{"compound": "NbBa5N4F2", "space_group": "Amm2, orthorhombic", "system": "P atom occupying a N lattice site (P_N) (4-fold site), substituted fraction x = 1/16", "method": "r2SCAN", "lattice constant a [Å]": 8.003, "lattice constant b [Å]": 10.51, "lattice constant c [Å]": 6.430, "mean distance from the doped site to its nearest neighbour [Å]": 2.477, "change in volume per atom [%]": 3.161}
{"compound": "Sn2Pb5Se2Te5", "space_group": "Cm, monoclinic", "system": "Bi atom occupying a Pb lattice site (Bi_Pb) (site 2 of 5), substituted fraction x = 1/15", "method": "r2SCAN", "lattice constant a [Å]": 7.800, "lattice constant b [Å]": 4.497, "lattice constant c [Å]": 26.10, "mean distance from the doped site to its 6 nearest neighbours [Å]": 3.192, "change in volume per atom [%]": -0.118}
{"compound": "AlCoMn2", "space_group": "F-43m, cubic", "system": "Li atom occupying a Mn lattice site (Li_Mn) (next to 4 Co and 4 Mn), substituted fraction x = 1/16", "method": "r2SCAN", "lattice constant a [Å]": 5.877, "mean distance from the doped site to its 8 nearest neighbours [Å]": 2.471, "change in volume per atom [%]": -1.590}
{"compound": "In2MnZr2S6", "space_group": "C2/m", "method": "r2SCAN", "remark": "not the ground state", "lattice constant a [Å]": 6.409, "lattice constant b [Å]": 11.14, "lattice constant c [Å]": 7.729}
{"compound": "Mo4VGeSi2", "space_group": "C2/c, monoclinic", "method": "r2SCAN", "lattice constant a [Å]": 10.84, "lattice constant b [Å]": 9.696, "lattice constant c [Å]": 4.838}
{"compound": "Al3Ru5Ta2", "space_group": "P-1, triclinic", "system": "Hg atom occupying an Al lattice site (Hg_Al) (site 1 of 2), substituted fraction x = 1/9", "method": "r2SCAN", "lattice constant a [Å]": 4.345, "lattice constant b [Å]": 5.298, "lattice constant c [Å]": 6.892, "mean distance from the doped site to its 8 nearest neighbours [Å]": 2.722, "change in volume per atom [%]": 1.435}
{"compound": "Zn2HgTe3", "space_group": "Cc, monoclinic", "system": "Cu atom occupying a Zn lattice site (Cu_Zn) (site 2 of 2), substituted fraction x = 1/12", "method": "r2SCAN", "lattice constant a [Å]": 7.650, "lattice constant b [Å]": 13.23, "lattice constant c [Å]": 7.647, "mean distance from the doped site to its 4 nearest neighbours [Å]": 2.572, "change in volume per atom [%]": -0.850}
{"compound": "Sb4Te2Se", "space_group": "C2/m", "system": "Br substituting for Te (site 1 of 2), 1 in 12", "method": "r2SCAN+D3(BJ)", "lattice constant a [Å]": 7.361, "lattice constant b [Å]": 4.270, "lattice constant c [Å]": 27.69, "mean distance from the doped site to its 3 nearest neighbours [Å]": 3.094, "change in volume per atom [%]": 0.198}
{"compound": "RhMnHf2", "space_group": "P4/mmm, tetragonal", "system": "Cr atom occupying a Mn lattice site (Cr_Mn), substituted fraction x = 1/8", "method": "r2SCAN", "lattice constant a [Å]": 3.201, "lattice constant c [Å]": 6.387, "mean distance from the doped site to its 8 nearest neighbours [Å]": 2.763, "change in volume per atom [%]": 0.623}
{"compound": "MnRbKF5", "space_group": "Pmmm, orthorhombic", "method": "HSE06", "remark": "doubtful: two programs disagree under PBEsol", "lattice constant a [Å]": 4.148}
{"compound": "Hg3Se2Te", "space_group": "Cc, monoclinic", "system": "Cl atom occupying a Te lattice site (Cl_Te), substituted fraction x = 1/6", "method": "r2SCAN", "lattice constant a [Å]": 7.707, "lattice constant b [Å]": 13.50, "lattice constant c [Å]": 7.724, "mean distance from the doped site to its 4 nearest neighbours [Å]": 3.021, "change in volume per atom [%]": 0.257}
{"compound": "Pt2SnHfS8", "space_group": "P1, triclinic", "method": "r2SCAN+D3(BJ)", "lattice constant a [Å]": 3.592, "lattice constant b [Å]": 6.105, "lattice constant c [Å]": 11.82}
{"compound": "Nb2BaO6", "space_group": "C2/m, monoclinic", "method": "r2SCAN", "lattice constant a [Å]": 9.912, "lattice constant b [Å]": 3.909, "lattice constant c [Å]": 7.852}
{"compound": "InCoLa5", "space_group": "P4/mmm, tetragonal", "method": "r2SCAN", "lattice constant a [Å]": 5.016, "lattice constant c [Å]": 8.318, "density [g/cm³]": 6.889, "mean distance to the nearest neighbour [Å]": 3.132, "mean distance from In to its 12 nearest neighbours [Å]": 3.579}
{"compound": "Ni2LaMgSi2", "space_group": "P-3m1, trigonal", "method": "r2SCAN", "lattice constant a [Å]": 4.096, "lattice constant c [Å]": 7.001}
{"compound": "Heusler AlFe2Mn", "space_group": "Fm-3m, cubic", "system": "Co atom occupying a Mn lattice site (Co_Mn), substituted fraction x = 1/8", "method": "PBEsol", "remark": "not the ground state", "lattice constant a [Å]": 5.594, "mean distance from the doped site to its 8 nearest neighbours [Å]": 2.414, "change in volume per atom [%]": -0.323}